First-principles data

trigonal Ba<sub>3</sub>CaHf<sub>2</sub>O<sub>8</sub> (P-3m1) was studied in r2SCAN, where its atomic volume equals 17.9 Å³ per atom. tetragonal Pu<sub>2</sub>Pd<sub>2</sub>In (P4/mbm) was studied in r2SCAN-L (remark: not the ground state), where its N(E) within ~0.2 eV of E<sub>F</sub> equals 1.556 states/eV per atom, its DOS spin polarization near E<sub>F</sub> equals 61.01 % and its largest local spin magnetic moment μ<sub>spin</sub> equals 5.114 Bohr magnetons. Within TM, Mg3ZnN2O (P4/mmm) (remark: doubtful: the gap is so narrow that the bands may be inverted) is found to have a direction-averaged hole mass m<sub>h</sub> (harmonic mean) of 1.193 m₀. Within HSE06+BSE, CF<sub>4</sub> phase II (at 1.5 GPa) is found to have an exciton binding energy (lowest direct state) of 3.386 eV, an optical gap (lowest bright exciton) of 9.837 eV and a refractive index n at 589 nm with electron-hole interaction of 1.372. Within PET-OMat-S (machine-learned potential), trigonal Pt<sub>2</sub>ZnGe<sub>2</sub> (P-3m1) is found to have a lowest zone-center optical phonon frequency (negative if imaginary) of 56.64 cm^-1. Within HSEsol, orthorhombic AuAg<sub>4</sub>In (Cmmm) is found to have a N(E) within ~0.2 eV of E<sub>F</sub> of 0.242 states/eV per atom. Within RPA@PBEsol, HfSe (P63/mmc) (remark: doubtful: it includes the strain energy of another functional's geometry) is found to have a heat of formation of -1.16 eV atom⁻¹. orthorhombic Fe<sub>3</sub>Co<sub>3</sub>PdNi<sub>5</sub> (Pmm2) (at 4 GPa) was studied in PET-OMat-S (machine-learned potential), where its atomic volume equals 11.1 Å³ per atom.